{"compound": "zirconium boride", "space_group": "P6/mmm, no. 191", "system": "dissolved Ge, rich limits set by the pure elements or spontaneous vacancies, ignoring other compounds", "method": "r²SCAN", "remark": "not checked against measurements; may not be converged with the cell's size; this route is in doubt", "equilibrium interstitial diffusion activation energy Q in the Zr-rich limit, measured from its lowest-energy site [eV]": 11.81, "equilibrium interstitial diffusion activation energy Q in the B-rich limit, measured from its lowest-energy site [eV]": 10.21}
{"compound": "zirconium(III) nitride", "space_group": "Fm3̄m, no. 225", "system": "dissolved Fe, rich limits set by the pure elements or spontaneous vacancies, ignoring other compounds", "method": "RPBE on r2SCAN geometries", "remark": "not checked against measurements", "equilibrium interstitial diffusion activation energy Q in the Zr-rich limit, measured from its lowest-energy site [eV]": 3.67, "equilibrium interstitial diffusion activation energy Q in the N-rich limit, measured from its lowest-energy site [eV]": 5.32}
{"compound": "zirconium disilicide", "space_group": "Cmcm, no. 63", "system": "dissolved Ta, rich limits set by the pure elements or spontaneous vacancies, ignoring other compounds", "method": "PBEsol on r2SCAN geometries", "remark": "not checked against measurements", "equilibrium interstitial diffusion activation energy Q in the Zr-rich limit, measured from its lowest-energy site [eV]": 4.06, "equilibrium interstitial diffusion activation energy Q in the Si-rich limit, measured from its lowest-energy site [eV]": 5.79}
{"compound": "HfC", "space_group": "Fm-3m", "system": "dissolved Mn, rich limits set by the pure elements or spontaneous vacancies, ignoring other compounds", "method": "RPBE on r2SCAN geometries", "remark": "not checked against measurements", "equilibrium interstitial diffusion activation energy Q in the Hf-rich limit, measured from its lowest-energy site [eV]": 4.78, "equilibrium interstitial diffusion activation energy Q in the C-rich limit, measured from its lowest-energy site [eV]": 5.90}
{"compound": "NiSi2", "space_group": "Fm-3m", "system": "dissolved Cr, rich limits set by the pure elements or spontaneous vacancies, ignoring other compounds", "method": "PBEsol on r2SCAN geometries", "remark": "not checked against measurements", "equilibrium interstitial diffusion activation energy Q in the Ni-rich limit, measured from its lowest-energy site [eV]": 4.84, "equilibrium interstitial diffusion activation energy Q in the Si-rich limit, measured from its lowest-energy site [eV]": 5.39}
{"compound": "tantalum(IV) carbide", "space_group": "Fm3̄m, no. 225", "system": "dissolved Sb, rich limits set by the pure elements or spontaneous vacancies, ignoring other compounds", "method": "RPBE on r2SCAN geometries", "remark": "not checked against measurements", "equilibrium interstitial diffusion activation energy Q in the Ta-rich limit, measured from its lowest-energy site [eV]": 11.70, "equilibrium interstitial diffusion activation energy Q in the C-rich limit, measured from its lowest-energy site [eV]": 12.11}
{"compound": "pentatitanium trisilicide", "space_group": "P6₃/mcm, no. 193", "system": "dissolved V, rich limits set by the pure elements or spontaneous vacancies, ignoring other compounds", "method": "r²SCAN", "remark": "not checked against measurements", "equilibrium interstitial diffusion activation energy Q in the Ti-rich limit, measured from its lowest-energy site [eV]": 2.82, "equilibrium interstitial diffusion activation energy Q in the Si-rich limit, measured from its lowest-energy site [eV]": 4.12}
{"compound": "titanium", "space_group": "P6₃/mmc, no. 194", "system": "dissolved Pd", "method": "r²SCAN", "remark": "this method missed its lab check; this route is in doubt", "equilibrium activation energy for diffusion by the interstitial mechanism, relative to its most stable site [eV]": 2.42}
{"compound": "dinickel silicide", "space_group": "Pnma, no. 62", "system": "dissolved W, rich limits set by the pure elements or spontaneous vacancies, ignoring other compounds", "method": "r²SCAN", "remark": "not checked against measurements; this route is in doubt", "equilibrium interstitial diffusion activation energy Q in the Ni-rich limit, measured from its lowest-energy site [eV]": 5.00, "equilibrium interstitial diffusion activation energy Q in the Si-rich limit, measured from its lowest-energy site [eV]": 5.59}
{"compound": "RhSi", "space_group": "Pnma", "system": "dissolved Ir, rich limits set by the pure elements or spontaneous vacancies, ignoring other compounds", "method": "r²SCAN", "remark": "not checked against measurements", "equilibrium interstitial diffusion activation energy Q in the Rh-rich limit, measured from its lowest-energy site [eV]": 4.03, "equilibrium interstitial diffusion activation energy Q in the Si-rich limit, measured from its lowest-energy site [eV]": 5.72}
{"compound": "tungsten mononitride", "space_group": "Pm3̄m, no. 221", "system": "dissolved V, rich limits set by the pure elements or spontaneous vacancies, ignoring other compounds", "method": "RPBE on r2SCAN geometries", "remark": "not checked against measurements; this route is in doubt", "equilibrium interstitial diffusion activation energy Q in the W-rich limit, measured from its lowest-energy site [eV]": 6.25, "equilibrium interstitial diffusion activation energy Q in the N-rich limit, measured from its lowest-energy site [eV]": 6.25}
{"compound": "hafnium metal", "space_group": "P6₃/mmc, no. 194", "system": "dissolved Ni", "method": "RPBE on r2SCAN geometries", "remark": "the same calculation in r2SCAN missed its lab check; this route is in doubt", "equilibrium activation energy for diffusion by the interstitial mechanism, relative to its most stable site [eV]": 1.08}
{"compound": "IrSi", "space_group": "Pnma", "system": "dissolved Be, rich limits set by the pure elements or spontaneous vacancies, ignoring other compounds", "method": "optB86b-vdW on r2SCAN geometries", "remark": "not checked against measurements", "equilibrium interstitial diffusion activation energy Q in the Ir-rich limit, measured from its lowest-energy site [eV]": 1.61, "equilibrium interstitial diffusion activation energy Q in the Si-rich limit, measured from its lowest-energy site [eV]": 1.86}
{"compound": "TaN", "space_group": "P-62m", "system": "dissolved Na, rich limits set by the pure elements or spontaneous vacancies, ignoring other compounds", "method": "r²SCAN", "remark": "not checked against measurements; may not be converged with the cell's size; this route is in doubt", "equilibrium interstitial diffusion activation energy Q in the Ta-rich limit, measured from its lowest-energy site [eV]": 9.25, "equilibrium interstitial diffusion activation energy Q in the N-rich limit, measured from its lowest-energy site [eV]": 11.95}
{"compound": "titanium(IV) carbide", "space_group": "Fm3̄m, no. 225", "system": "dissolved Cd, rich limits set by the pure elements or spontaneous vacancies, ignoring other compounds", "method": "optB86b-vdW on r2SCAN geometries", "remark": "not checked against measurements", "equilibrium interstitial diffusion activation energy Q in the Ti-rich limit, measured from its lowest-energy site [eV]": 8.07, "equilibrium interstitial diffusion activation energy Q in the C-rich limit, measured from its lowest-energy site [eV]": 7.20}
{"compound": "niobium disilicide", "space_group": "P6₂22, no. 180", "system": "dissolved Mg, rich limits set by the pure elements or spontaneous vacancies, ignoring other compounds", "method": "optB86b-vdW on r2SCAN geometries", "remark": "not checked against measurements", "equilibrium interstitial diffusion activation energy Q in the Nb-rich limit, measured from its lowest-energy site [eV]": 4.76, "equilibrium interstitial diffusion activation energy Q in the Si-rich limit, measured from its lowest-energy site [eV]": 4.18}